First-principles data

| crystal | symmetry | functional | volume [Å^3/atom] |
|---|---|---|---|
| Na2CsSb | Fm-3m | DFT-PBE | 33.7 |